Si(100)-(2×1), with one H on each dimer atom, etch step (*Si)2(*SiH)SnF + HF(g) + H2O(g) → (*Si)2SnF2 + *SiH2 + H2O(g) (HF breaking the Sn-Si dimer bond, with H2O as the proton's relay; Sn in place of the reacting Si atom), 1.18 nm² cell by HSE06-D3(BJ)//r2SCAN+rVV10 with a ωB97M-V cluster correction (remark: r2SCAN+rVV10 missed its lab check on barriers) -> reaction barrier measured from the adsorbed initial state 1.58 eV, E(TS) − E(separated reactants) 0.60 eV, E(TS) − E(adsorbed products) 1.51 eV
alpha-cristobalite SiO2 (101) surface, single silanol coverage 4.9 /nm², reaction O-HfCl3* + OH → O-HfCl2(OH)* + Cl (ligand's substitution by a radical; following O-H* + HfCl4 → O-HfCl3* + HCl; the grafted Hf is bonded to one O and one OH of the surface), slab model with a 1.63 nm² lateral cell by HSE06-D3(BJ)//r2SCAN+rVV10 (remark: not checked against measurements; a lower path may exist; an electron probably moves on adsorption; the saddle may be that of another motion; the surface has already gained unpaired spins) -> activation energy with respect to the adsorbed reactant 0.56 eV, energetic span of the reaction path, desorption included (largest rise from any state to a later one) 0.82 eV
α-Al2O3(0001) slab with a fluorinated surface holding 15.3 F per nm², ligand transfer F* + Si(CH3)4 → CH3* + SiF(CH3)3, which hands CH3 to a top Al atom (originally bonded to 3 O and 3 F), periodic surface cell, 1.37 nm² in area by HSE06-D3(BJ)//r2SCAN+rVV10 (remark: r2SCAN+rVV10 missed its lab check on barriers; a surface atom is also pulled from its site) -> reaction barrier with respect to the adsorbed reactant 3.50 eV, energy of the transition state relative to the isolated reactants 3.13 eV, reverse reaction barrier with the products still adsorbed 1.41 eV, effective barrier including desorption, defined as the largest rise from any state to a later state 3.50 eV
α-AlF3(01-12) carrying one AlF3 adspecies, ligand transfer F* + HBr → Br* + HF, which hands Br to the added Al atom (originally bonded to 5 F), periodic surface cell, 1.92 nm² in area by r2SCAN+rVV10 (remark: this method missed its lab check on barriers; the barrier may be largely the molecule's release from another site) -> reaction barrier with respect to the adsorbed reactant 1.58 eV, energy of the transition state relative to the isolated reactants 0.57 eV, reverse reaction barrier with the products still adsorbed 0.48 eV
Ge(111), with one H on each top Ge atom, reaction Ge-H* + Hf(NMe2)4 → Ge-Hf(NMe2)3* + HNMe2 (ligand exchange on a hydrogen-ended surface), slab model with a 1.25 nm² lateral cell by RPBE//r2SCAN+rVV10 (remark: not checked against measurements) -> activation energy with respect to the adsorbed reactant 0.29 eV, apparent activation energy (TS relative to the separated reactants) 0.90 eV, reverse activation barrier measured from the adsorbed final state 0.00 eV, energetic span of the reaction path, desorption included (largest rise from any state to a later one) 0.90 eV
m-ZrO2(-111) surface hydroxylated with 4.5 bridge-bonded OH per nm², reaction (O)2Zr(NMe2)2* + H2O → (O)2Zr(NMe2)(OH)* + HNMe2 (co-reactant's ligand exchange; following O-H* + Zr(NMe2)4 → O-Zr(NMe2)3* + HNMe2 and then O-H* + O-Zr(NMe2)3* → (O)2Zr(NMe2)2* + HNMe2; the grafted Zr is bonded to four O of the surface), slab model with a 1.33 nm² lateral cell by HSE06-D3(BJ)//r2SCAN+rVV10 (remark: r2SCAN+rVV10 missed its lab check on barriers; a higher saddle may lie on the way; the saddle covers only a later part of the step) -> activation energy from the start of the reaction path 0.25 eV, apparent activation energy (TS relative to the separated reactants) -1.25 eV, reverse reaction barrier measured from an intermediate 0.31 eV, energetic span of the reaction path, desorption included (largest rise from any state to a later one) 1.65 eV
hydroxylated anatase-phase TiO2(001) at a terminal OH density of 4.7 nm⁻², etch step *Ti + *OH + HF(g) + H2O(g) → *Ti-F + H2O(g) + H2O(g) (HF turning OH into H2O, with H2O as the proton's relay), periodic surface cell, 1.28 nm² in area by ωB97M-V//r2SCAN+rVV10 (remark: not checked against measurements) -> reaction barrier with respect to the adsorbed reactant 0.55 eV, energy of the transition state relative to the isolated reactants -0.74 eV
amorphous Zn2SiO4 network, reaction Si-O + H2O → Si-OH + H-O of one molecule with one Si-O bond, at one typical 1.66 Å bond of the attacked SiO4 unit, leaving O shared by 2 Si and 1 Zn, its other bonds at 120° and 121° to this one by r2SCAN+rVV10 (remark: barely checked against measurements; a learned potential made the glass; other bonds change too; probably about 0.2 eV too low, to judge by coupled cluster on molecules; the search is unsure in glasses with a metal; the highest of 2 saddles; includes the molecule's move from another atom, where it may react more easily) -> activation energy relative to the molecule's lowest-energy state next to the bond 1.58 eV
hydroxylated monoclinic-phase HfO2 (-111), OH site density 2.3 per nm² terminal plus 2.3 per nm² bridging, reaction O-Hf(NMe2)3* → O-HfH(NMe2)2* + MeN=CH2 (β-hydride elimination; following O-H* + Hf(NMe2)4 → O-Hf(NMe2)3* + HNMe2; the grafted Hf is bonded to two O of the surface), slab model with a 1.31 nm² lateral cell by rev-vdW-DF2//r2SCAN+rVV10 (remark: not checked against measurements; the saddle may be that of another motion) -> E_act 1.89 eV, reverse activation barrier measured from the adsorbed final state 0.23 eV, energetic span of the reaction path, desorption included (largest rise from any state to a later one) 2.36 eV
δ-ZnCl2 (100) slab, ligand transfer Cl* + HCOOH → HCOO* + HCl, which hands HCOO to a top Zn atom (originally bonded to 4 Cl), periodic surface cell, 1.82 nm² in area by RPBE//r2SCAN+rVV10 (remark: r2SCAN+rVV10 missed its lab check on barriers; a lower path may exist) -> reaction barrier with respect to the adsorbed reactant 1.39 eV, energy of the transition state relative to the isolated reactants 1.50 eV, reverse reaction barrier with the products still adsorbed 1.04 eV, effective barrier including desorption, defined as the largest rise from any state to a later state 1.50 eV
TiN(111) with θ(O) = 1 at the next N sites and θ(H) = 1/3 on top of the O, reaction O-H* + hexyne → O-(hexyne·H)* (hexyne = 3-hexyne), 0.93 nm² of surface per supercell by r2SCAN+rVV10 (remark: this method missed its lab check on barriers; a higher saddle may lie on the way; its electronic state is in doubt) -> energy barrier with respect to the adsorbed state 0.94 eV, apparent barrier (transition state vs. separated reactants) 0.07 eV
pristine Pt(111), reaction Hacac → C5H7O2* + H* (by C-H scission, with further changes of bonds; Hacac = acetylacetone (enol)), 1.07 nm² of surface per supercell by RPBE//r2SCAN+rVV10 (remark: r2SCAN+rVV10 missed its lab check on barriers; its electronic state is in doubt) -> energy barrier with respect to the adsorbed state 0.82 eV, apparent barrier (transition state vs. separated reactants) 1.38 eV
(0001) surface of β-Si3N4 terminated by NH2 (6.0 nm⁻²) and NH (6.0 nm⁻²), etch step (*N)2SiF2 + MeOH(g) → (*N)SiF2(OCH3) + *NH (MeOH breaking the Si-N back bond; once the site has reacted with 1 HF; the site also has a dative bond to *NH2), simulation box with 1.50 nm² in-plane area by HSE06-D3(BJ)//r2SCAN+rVV10 (remark: r2SCAN+rVV10 missed its lab check on barriers) -> reaction barrier measured from the adsorbed initial state 1.97 eV, E(TS) − E(separated reactants) 1.41 eV
CoCl2 (10-14), ligand transfer Cl* + HCOOH → HCOO* + HCl, which hands HCOO to a top Co atom (originally bonded to 5 Cl), periodic surface cell, 1.49 nm² in area by RPBE//r2SCAN+rVV10 (remark: r2SCAN+rVV10 missed its lab check on barriers) -> reaction barrier with respect to the adsorbed reactant 1.14 eV, energy of the transition state relative to the isolated reactants 0.91 eV, reverse reaction barrier with the products still adsorbed 0.10 eV, effective barrier including desorption, defined as the largest rise from any state to a later state 1.14 eV
pristine W(110), reaction Al(iBu)3 → C12H26Al* + H* (by C-H scission; Al(iBu)3 = triisobutylaluminium), 1.48 nm² of surface per supercell by RPBE//r2SCAN+rVV10 (remark: r2SCAN+rVV10 missed its lab check on barriers) -> energy barrier with respect to the adsorbed state 0.50 eV, apparent barrier (transition state vs. separated reactants) 0.49 eV
bare Ru(0001) surface, reaction Ru(dmbd)(CO)3 → C9H9O3Ru* + H* (dissociative adsorption; dmbd = 2,3-dimethylbutadiene), slab model with a 1.01 nm² lateral cell by r2SCAN+rVV10 (remark: this method missed its lab check on barriers; a lower path may exist) -> activation energy with respect to the adsorbed reactant 1.31 eV, apparent activation energy (TS relative to the separated reactants) -2.68 eV
Si0.5Ge0.5(100)-2×1 surface with one hydrogen atom bonded to each end of every dimer, reaction SiH3Me → SiH2Me* + H* (opening one of the surface's Si-Ge bonds; SiH3Me = methylsilane), 1.22 nm² of surface per supercell by ωB97M-V//r2SCAN+rVV10 (remark: r2SCAN+rVV10 missed its lab check on barriers; one random arrangement of the alloy) -> energy barrier with respect to the adsorbed state 2.11 eV, apparent barrier (transition state vs. separated reactants) 1.77 eV
AlN(10-10), with one NH2 on each top Al and one H on each top N, reaction N-H* + Hf(NMe2)4 → N-Hf(NMe2)3* + HNMe2 (first ligand exchange), 0.93 nm² cell by HSE06-D3(BJ)//r2SCAN+rVV10 (remark: r2SCAN+rVV10 missed its lab check on barriers; a higher saddle may lie on the way; crowded by its periodic images) -> activation energy with respect to the adsorbed reactant 0.73 eV, apparent activation energy (TS relative to the separated reactants) -0.41 eV, reverse activation barrier measured from the adsorbed final state 0.84 eV, energetic span of the reaction path, desorption included (largest rise from any state to a later one) 0.73 eV
β phase of the clean GaAs(001)-c(4×4) surface, reaction Ga(C2H5)3(g) → Ga(C2H5)2* + C2H5* (dissociative adsorption) at the two atoms of one dimer (bare As and bare As), for the centre dimer of a block in a cell of 1.28 nm² by RPBE//r2SCAN+rVV10 (remark: r2SCAN+rVV10 missed its lab check on barriers) -> activation energy with respect to the adsorbed reactant 1.64 eV, apparent activation energy (TS relative to the separated reactants) 2.04 eV, energy barrier of the reverse step 1.91 eV, ΔE‡_overall, largest rise from any state to a subsequent one 2.04 eV
amorphous SiBCN (hydrogen content 8 at.%, cell composition Si28B24N54C8H10), reaction Si-N + NH3 → Si-NH2 + H-N of one molecule with one Si-N bond, for the bond that gave the lowest TS in the search by r2SCAN on r2SCAN+rVV10 geometries (remark: barely checked against measurements; the glass is a bond-switching model; this glass's gap and easiest reactions may be those of defects; probably about 0.2 eV too low, to judge by coupled cluster on molecules) -> activation energy relative to the molecule's lowest-energy state next to the bond 0.64 eV
bare Pd(111) surface, reaction SiMe3(NMe2) → SiMe3* + NMe2* (dissociative adsorption), slab model with a 1.05 nm² lateral cell by RPBE//r2SCAN+rVV10 (remark: r2SCAN+rVV10 missed its lab check on barriers; its electronic state is in doubt) -> activation energy with respect to the adsorbed reactant 1.44 eV, apparent activation energy (TS relative to the separated reactants) 2.03 eV, energy barrier of the reverse step 0.74 eV, ΔE‡_overall, largest rise from any state to a subsequent one 2.03 eV
hydrogen-free a-SiOC containing 9 at.% carbon (Si42C10O64 cell), reaction Si-O + H2 → Si-H + H-O of one molecule with one Si-O bond, for the bond that gave the lowest TS in the search by r2SCAN on r2SCAN+rVV10 geometries (remark: barely checked against measurements; the glass is a bond-switching model; probably about 0.2 eV too low, to judge by coupled cluster on molecules) -> activation energy relative to the molecule's lowest-energy state next to the bond 1.58 eV
amorphous InGaZnO4 network, reaction In-O + H2O → In-OH + H-O of one molecule with one In-O bond, one site picked for a low TS, d(In–O) = 2.13 Å, CN(attacked In) = 5 O, CN(leaving O) = 1 Ga + 2 In, angles to the bond at O = 94°, 120° by rev-vdW-DF2 on r2SCAN+rVV10 geometries (remark: barely checked against measurements; a learned potential made the glass; other bonds change too; probably about 0.2 eV too low, to judge by coupled cluster on molecules; the search is unsure in glasses with a metal; includes the molecule's move from another atom, where it may react more easily; the attacked bond doesn't fully break) -> activation energy relative to the molecule's lowest-energy state next to the bond 0.94 eV
Si-rich hydrogenated amorphous silicon nitride (a-SiN:H, 13 at.% H, Si52N56H16 supercell), reaction Si-N + NH3 → Si-NH2 + H-N of one molecule with one Si-N bond, for the bond that gave the lowest TS in the search by rev-vdW-DF2 on r2SCAN+rVV10 geometries (remark: barely checked against measurements; the glass is a bond-switching model; probably about 0.2 eV too low, to judge by coupled cluster on molecules) -> activation energy relative to the molecule's lowest-energy state next to the bond 1.01 eV